First-principles data

Formula; System; Method; Lowest optical phonon frequency at Γ (imaginary shown as negative) [cm^-1]
ordered MoS₀.₅Se₁.₅; sheet, uniaxially strained by +1% along a shortest lattice vector; Stillinger-Weber (force field); 124.1
CaF2-type nickel disilicide; under biaxial strain of +3% in the (001) plane; PET-MAD-S 1.6 (machine-learned potential); 278.6